compound & space group & system & theory & remark & result \\
\hline
rhombohedral CaMg2O6W & R3 & - & DFT (r2SCAN) & - & elastic modulus c11 246 GPa; elastic modulus c12 105 GPa; elastic modulus c13 72.9 GPa; elastic modulus c33 224 GPa; elastic modulus c44 63.3 GPa; elastic modulus c14 7.6 GPa \\
tetragonal Ba5FSb3 & I4/mcm & hole transport & r2SCAN + spin-orbit coupling & The undoped crystal's own electrons and holes change the coefficient by 10 μV/K or more up to 10¹⁸ per cm³ at 900 K, and the second set's often at heavier doping and lower temperature too. Those values hang on the gap, and on giving electrons and holes the same relaxation time. r2SCAN usually makes a gap too narrow. HSE06 gives these bands a gap of 0.95 eV & thermoelectric power (TEP) at room temperature with doping of 1e+18 per cubic centimetre 411 μV K⁻¹; thermoelectric power (TEP) at room temperature with doping of 1e+19 per cubic centimetre 222 μV K⁻¹; thermoelectric power (TEP) at room temperature with doping of 1e+20 per cubic centimetre 85 μV K⁻¹; thermoelectric power (TEP) at room temperature with doping of 1e+21 per cubic centimetre 25 μV K⁻¹ \\
tetragonal BiLiO4Pd2 & P4/nmm & - & r2SCAN + spin-orbit coupling & The undoped crystal's own electrons and holes change the coefficient by 10 μV/K or more up to 10¹⁸ per cm³ at 600 K and up to 10¹⁹ at 900 K, and the second set's often at heavier doping and lower temperature too. Those values, of which some even have their sign reversed, hang on the gap, and on giving electrons and holes the same relaxation time. r2SCAN usually makes a gap too narrow. HSE06 gives these bands a gap of 1.66 eV & intrinsic Seebeck coefficient at room temperature with DOS scattering -410 μV K⁻¹; intrinsic Seebeck coefficient at 600 K with DOS scattering -244 μV K⁻¹; intrinsic Seebeck coefficient at 900 K with DOS scattering -196 μV K⁻¹ \\
monoclinic Ag2GaS3 & Cc & - & DFT (r2SCAN) & - & mean phonon frequency ⟨ω⟩ for Ag atoms 80 cm^-1; mean phonon frequency ⟨ω⟩ for Ga atoms 170 cm^-1; mean phonon frequency ⟨ω⟩ for S atoms 248 cm^-1 \\
cubic Ir2Se4Zn & Fd-3m & - & r2SCAN + spin-orbit coupling & The undoped crystal's own electrons and holes change the coefficient by 10 μV/K or more up to 10¹⁸ per cm³ at 600 K and up to 10¹⁹ at 900 K, and the second set's often at heavier doping and lower temperature too. Those values, of which some even have their sign reversed, hang on the gap, and on giving electrons and holes the same relaxation time. r2SCAN usually makes a gap too narrow. HSE06 gives these bands a gap of 1.59 eV & 600 K conductivity-to-relaxation-time ratio (undoped) 0.0041 ×10¹⁸ per Ω m s; 900 K conductivity-to-relaxation-time ratio (undoped) 0.12 ×10¹⁸ per Ω m s \\
orthorhombic Cu2SeSiTe2 & Cmc2_1 & - & r2SCAN + spin-orbit coupling & The undoped crystal's own electrons and holes change the coefficient by 10 μV/K or more up to 10¹⁹ per cm³ at 600 K and up to 10²⁰ at 900 K, and the second set's often at heavier doping and lower temperature too. Those values, of which some even have their sign reversed, hang on the gap, and on giving electrons and holes the same relaxation time. r2SCAN usually makes a gap too narrow. HSE06 gives these bands a gap of 0.94 eV & 300 K conductivity-to-relaxation-time ratio (undoped) 0.00031 ×10¹⁸ per Ω m s; 600 K conductivity-to-relaxation-time ratio (undoped) 0.094 ×10¹⁸ per Ω m s; 900 K conductivity-to-relaxation-time ratio (undoped) 0.77 ×10¹⁸ per Ω m s \\
BaTeS3 & Pnma & S 2p core level, reference: 2H-TaS2, in space group 194 & DFT (r2SCAN) & - & EB measured from E_VBM 160.52 eV; ΔBE -0.29 eV; initial-state shift -0.72 eV; core-level shift due to final-state effects 0.43 eV \\
monoclinic FIrO2 & Cc & - & DFT (r2SCAN) & may be too low, without LO-TO splitting & max. phonon frequency 793 cm^-1 \\
monoclinic calcium gluconate & C2 & hole transport & HSE06 + spin-orbit coupling & - & thermoelectric power (TEP) at 900 K with doping of 1e+18 per cubic centimetre 796 μV K⁻¹; thermoelectric power (TEP) at 900 K with doping of 1e+19 per cubic centimetre 598 μV K⁻¹; thermoelectric power (TEP) at 900 K with doping of 1e+20 per cubic centimetre 400 μV K⁻¹; thermoelectric power (TEP) at 900 K with doping of 1e+21 per cubic centimetre 208 μV K⁻¹ \\
trigonal GeHgS & P3m1 & - & r2SCAN and r2SCAN+rVV10 & - & largest linear electro-optic coefficient 3.83 pm/V; maximum n³r 152 pm/V; max. EO figure of merit n³r/εr (εr parallel to the field) 10.3 pm/V \\
Tl2CdSnTe4 & I-42m & - & HSE06 + spin-orbit coupling & - & intrinsic S at 600 K -167 μV K⁻¹; intrinsic S at 900 K -123 μV K⁻¹ \\
CaSnS3 & R-3 & at 600 K & DFT (r2SCAN) & - & 50% thermal conductivity accumulation frequency at 100 nm grain size 53 cm^-1; 90% thermal conductivity accumulation frequency at 100 nm grain size 152 cm^-1 \\
Ba2MgC6O6N6 & R-3 & electrons & HSE06 + spin-orbit coupling & - & maximum PF/τ at room temperature 12 ×10¹⁰ W/(m K² s); maximum PF/τ at 600 K 18 ×10¹⁰ W/(m K² s); maximum PF/τ at 900 K 20 ×10¹⁰ W/(m K² s) \\
rhombohedral Nb3O6Ti & R-3 & - & r2SCAN+U & - & mean phonon frequency ⟨ω⟩ for Ti atoms 302 cm^-1; mean phonon frequency ⟨ω⟩ for Nb atoms 247 cm^-1; mean phonon frequency ⟨ω⟩ for O atoms 440 cm^-1 \\
Ca2BiF & P21/c & - & r2SCAN + spin-orbit coupling & The undoped crystal's own electrons and holes change the coefficient by 10 μV/K or more up to 10¹⁸ per cm³ at 900 K, and the second set's often at heavier doping and lower temperature too. Those values hang on the gap, and on giving electrons and holes the same relaxation time. r2SCAN usually makes a gap too narrow & intrinsic S at 600 K 140 μV K⁻¹; intrinsic S at 900 K 121 μV K⁻¹ \\
hexagonal ErGaZn & P6_3mc & - & DFT (r2SCAN) & - & ωp 2.6 eV; root mean square electron velocity on the Fermi surface 0.68 ×10⁶ m/s; logarithmic average phonon frequency ω_log 15 meV; root-mean-square phonon energy ħω_2 weighted by electron–phonon coupling 18 meV; product λ⟨ω²⟩ of electron-phonon coupling strength and mean-square phonon energy 30 meV²; phonon energy ħω where cumulative λ(ω) reaches λ/2 16 meV \\
BaCa2MgSi2O8 & P-3 & at 300 K & DFT (r2SCAN) & - & 50% thermal conductivity accumulation frequency at 100 nm grain size 107 cm^-1; 90% thermal conductivity accumulation frequency at 100 nm grain size 342 cm^-1 \\
rhombohedral BiF6In & R-3 & hole transport & r2SCAN + spin-orbit coupling & - & thermoelectric power (TEP) at 900 K with doping of 1e+18 per cubic centimetre 792 μV K⁻¹; thermoelectric power (TEP) at 900 K with doping of 1e+19 per cubic centimetre 594 μV K⁻¹; thermoelectric power (TEP) at 900 K with doping of 1e+20 per cubic centimetre 396 μV K⁻¹; thermoelectric power (TEP) at 900 K with doping of 1e+21 per cubic centimetre 196 μV K⁻¹ \\
hexagonal AsHf2P & P6_3/mmc & - & DFT (r2SCAN) & - & electron-phonon coupling strength 0.18; partial λ of the lowest three phonon branches relative to λ_tot 20 %; superconducting critical temperature Tc 0.00 K; anisotropic superconducting transition temperature 0.00 K; γ (with electron-phonon mass enhancement) 2.4 mJ/(K² mol of formula units); N(EF) for both spins 0.22 per eV per atom \\
monoclinic BiNa3O4 & P2/c & - & DFT (r2SCAN) & - & avg. on-site spring constant k of Na 64 N/m; avg. on-site spring constant k of Bi 449 N/m; avg. on-site spring constant k of O 151 N/m \\
YCuF6 & R-3 & - & DFT (r2SCAN) & - & one-dimensional r.m.s. amplitude of vibration of yttrium atoms at 298 K 0.094 Å; one-dimensional r.m.s. amplitude of vibration of copper atoms at 298 K 0.084 Å; one-dimensional r.m.s. amplitude of vibration of fluorine atoms at 298 K 0.128 Å \\
rhombohedral CuS8Sc4Y & R3m & - & DFT (r2SCAN) & - & refractive index for light polarized perpendicular to the c axis 2.664; n (E ∥ c) 2.648 \\
Ba6SeS5 & C2/m & - & r2SCAN+rVV10 & - & root-mean-square displacement of sulfur atoms along a at 298 K 0.107 Å; u_rms(S) along b at 298 K 0.107 Å; rms displacement of S along c at 298 K 0.107 Å \\
pyrite-type MgSe2 & - & electron transport & r2SCAN + spin-orbit coupling & - & thermoelectric power (TEP) at 900 K with doping of 1e+18 per cubic centimetre -779 μV K⁻¹; thermoelectric power (TEP) at 900 K with doping of 1e+19 per cubic centimetre -581 μV K⁻¹; thermoelectric power (TEP) at 900 K with doping of 1e+20 per cubic centimetre -383 μV K⁻¹; thermoelectric power (TEP) at 900 K with doping of 1e+21 per cubic centimetre -192 μV K⁻¹ \\